Calculated properties

r2SCAN+D3(BJ) run on ordered W0.75Mo0.25S0.75Se1.25 (P3m1), biaxially strained by -1% in the (0001) plane finished: lowest Γ-point phonon frequency excluding acoustic modes (imaginary reported as negative) = 16.92 cm-1
r²SCAN run on Sn2PtCdO6 (Cmmm), P = 6 GPa finished: lowest Γ-point phonon frequency excluding acoustic modes (imaginary reported as negative) = 74.20 cm-1
HSE03 run on CdSiF6 (R-3) finished: lowest Γ-point phonon frequency excluding acoustic modes (imaginary reported as negative) = 87.79 cm-1
HSE run on Co3YB2 (P6/mmm), P = 5 GPa finished: lowest Γ-point phonon frequency excluding acoustic modes (imaginary reported as negative) = 176.9 cm-1
HSE03 run on Cd3Ni2 (P-3m1), at the lattice parameters of Pd2Cd3 finished: lowest Γ-point phonon frequency excluding acoustic modes (imaginary reported as negative) = 73.58 cm-1
GGA-PBEsol run on A15 IrTi3, biaxially strained by +2.4% in the (001) plane finished: lowest Γ-point phonon frequency excluding acoustic modes (imaginary reported as negative) = 106.2 cm-1
r²SCAN run on Al4PAs3 (Pmm2) finished: lowest Γ-point phonon frequency excluding acoustic modes (imaginary reported as negative) = 93.30 cm-1, average lattice thermal conductivity at 300 K = 55.61 W/(m·K), κ_l,avg (300 K, no isotope scattering) = 55.61 W/(m·K)
HSE run on cubic TaKO3 finished: lowest Γ-point phonon frequency excluding acoustic modes (imaginary reported as negative) = -25.67 cm-1
r2SCAN+D3(BJ) run on Sc3BiSe6 (Pm) finished: lowest Γ-point phonon frequency excluding acoustic modes (imaginary reported as negative) = 52.88 cm-1
GGA-PBEsol run on V3Fe5 (R32), on the lattice of Mn3Fe5 finished: lowest Γ-point phonon frequency excluding acoustic modes (imaginary reported as negative) = 164.4 cm-1
HSE run on Ir2MoZr3 (Cmmm), at the lattice parameters of Ti3MoIr2 finished: lowest Γ-point phonon frequency excluding acoustic modes (imaginary reported as negative) = 120.6 cm-1
SevenNet-0 (machine-learned potential) run on BaGe2O5 (C2/c) finished: lowest Γ-point phonon frequency excluding acoustic modes (imaginary reported as negative) = -105.1 cm-1